First-principles data

inward N diffusion at Al-terminated θ-CuAl$_2$(001), 1.4 N atoms/nm², from its most stable site on the surface to that up to 2.15 Å deep by r2SCAN+rVV10 + harmonic transition-state theory on rescaled rev-vdW-DF2 geometries and vibrations (remark: not checked against measurements) => log10 of the rate coefficient in 1/s at 200 °C -5.1, log10 of the rate coefficient in 1/s at 300 °C -1.9, log10 of the rate coefficient in 1/s at 400 °C 0.3
diffusion of subsurface H toward the Ir(111) surface, 1.7 H atoms/nm², from its most stable site up to 2.15 Å deep to that on the surface, no tunneling by r2SCAN+rVV10 + harmonic transition-state theory on rescaled rev-vdW-DF2 geometries and vibrations => log10 of the rate coefficient in 1/s at 200 °C 12.7, log10 of the rate coefficient in 1/s at 300 °C 12.8, log10 of the rate coefficient in 1/s at 400 °C 12.8
the gas-phase reaction Zr(CH3O)(MeCp)2(CH3) → Zr(HCHO)(MeCp)2 + CH4 by transition-state theory on ωB97M(2)//PBE0-D3(BJ) with Lindemann falloff (remark: the same calculation in ωB97M-V missed its lab check on main-group rates) => log10 k(T, p) in s⁻¹ for T = 300 °C, p = 100 Pa, bath gas N$_2$ -0.9
diffusion of subsurface N toward the Mo(111) surface, 1.9 N atoms/nm², from its most stable site 2.15 to 4.3 Å deep to that up to 2.15 Å deep by BEEF-vdW + harmonic transition-state theory on rescaled rev-vdW-DF2 geometries and vibrations => log10 of the rate coefficient in 1/s at 200 °C 1.3, log10 of the rate coefficient in 1/s at 300 °C 3.3, log10 of the rate coefficient in 1/s at 400 °C 4.7
gas-phase reaction Al(C2H5)Br2 → AlHBr2 + C2H4 by transition-state theory on r2SCAN-D4//PBE0-D3(BJ) with Lindemann falloff (remark: the same calculation in ωB97M-V missed its lab check on main-group rates; the saddle lies below the separated products) => log10 k(T, p) in s⁻¹ for T = 300 °C, p = 100 Pa, bath gas N$_2$ -0.2
hydrogenated amorphous silicon carbide (SiC:H) with 42% H (modelled as Si40C44H60), reaction Si-C + HF → Si-F + H-C of one molecule with one Si-C bond, at one 1.91 Å bond picked for a low product, with the attacked Si bonded to 1 H and 3 C, and the leaving C to 1 H and 3 Si at angles of 101°, 103° and 131° to the bond by transition-state theory on r2SCAN+rVV10 (remark: not checked against measurements; the glass is a bond-switching model; may be several orders of magnitude too high; no tunnelling or back reaction) => log₁₀ k (k in s⁻¹, from the reactant complex, 25 °C) -10.0, common logarithm of the rate per bond in s⁻¹ at sorption equilibrium with 1 bar of gas at 25 °C -12.1
inward H diffusion step at the NiAl(110) surface terminated by Al and Ni, 1.4 H atoms/nm², from its most stable site up to 2.15 Å deep to that 2.15 to 4.3 Å deep, no tunneling by BEEF-vdW + harmonic transition-state theory on rescaled rev-vdW-DF2 geometries and vibrations (remark: not checked against measurements) => log10 of the rate coefficient in 1/s at 200 °C 6.8, log10 of the rate coefficient in 1/s at 300 °C 7.9, log10 of the rate coefficient in 1/s at 400 °C 8.7
outward diffusion of N at the Si-terminated IrSi(011) surface, axes b < a < c, 1.3 N atoms/nm², from its most stable site 2.15 to 4.3 Å deep to that up to 2.15 Å deep by RPBE + harmonic transition-state theory on rescaled rev-vdW-DF2 geometries and vibrations (remark: not checked against measurements; a whole plane shifted sideways, so it may depend on the slab's size) => log10 of the rate coefficient in 1/s at 200 °C -0.3, log10 of the rate coefficient in 1/s at 300 °C 2.0, log10 of the rate coefficient in 1/s at 400 °C 3.7